First-principles data

r²SCAN+rVV10 predicts that TiRuAl in Amm2 (uniaxial [001] strain of +3%) has a near-Fermi-level density of states (DOS, window half-width ≈ 0.4 eV) of 0.921 states/eV per atom.
LDA predicts that NiAlCl6 in C2/m ((100)-plane biaxial strain: +1.5%) has a near-Fermi-level density of states (DOS, window half-width ≈ 0.4 eV) of 0.381 states/eV per atom, a spin polarisation in the vicinity of the Fermi level of 57.49 % and a highest spin moment of any atom of 0.624 μ_B.
AM05 gives Ca7Bi3O2 in I4/mmm (+2.4% biaxial strain in the (001) plane) a near-Fermi-level density of states (DOS, window half-width ≈ 0.4 eV) of 0.484 states/eV per atom.
GGA-PBEsol gives SrLaVO4 in Cmcm a near-Fermi-level density of states (DOS, window half-width ≈ 0.4 eV) of 0.334 states/eV per atom, a spin polarisation in the vicinity of the Fermi level of 53.57 %, a Voigt–Reuss–Hill shear modulus of 77.01 GPa, a Hill Young's modulus EH of 198.3 GPa, a highest Γ-point phonon frequency of the simulation cell of 663.2 1/cm and a highest spin moment of any atom of 1.270 μ_B.
GGA-PBEsol predicts that Ta3W2Nb in Cmmm has a near-Fermi-level density of states (DOS, window half-width ≈ 0.4 eV) of 0.955 states/eV per atom.
r²SCAN predicts that Sn5PbSe8 in C2/m has a near-Fermi-level density of states (DOS, window half-width ≈ 0.4 eV) of 0.444 states/eV per atom.
rVV10 gives TaVZr2Se8 in P-1 a near-Fermi-level density of states (DOS, window half-width ≈ 0.4 eV) of 0.455 states/eV per atom, a spin polarisation in the vicinity of the Fermi level of 50.53 % and a highest spin moment of any atom of 1.614 μ_B.
HSE06 gives BaV4O6 in P4/mmm a near-Fermi-level density of states (DOS, window half-width ≈ 0.4 eV) of 0.172 states/eV per atom.
HISS gives Zr3Ni4Ge2Si2 in Immm a near-Fermi-level density of states (DOS, window half-width ≈ 0.4 eV) of 0.252 states/eV per atom.
r²SCAN predicts that Mo2Ru7Co3 in Pm (+4.5% shear strain between [100] and [010]) has a near-Fermi-level density of states (DOS, window half-width ≈ 0.4 eV) of 0.894 states/eV per atom, a spin polarisation in the vicinity of the Fermi level of -9.26 %, a highest spin moment of any atom of 1.606 μ_B, a strain energy of 12.07 meV per atom and a shear stress σs of 6.440 GPa.
GGA-PBEsol gives Y6As2Sb3Bi in C2/m a near-Fermi-level density of states (DOS, window half-width ≈ 0.4 eV) of 0.165 states/eV per atom.
GGA-PBEsol gives VCrB2 in C2/m a near-Fermi-level density of states (DOS, window half-width ≈ 0.4 eV) of 0.560 states/eV per atom.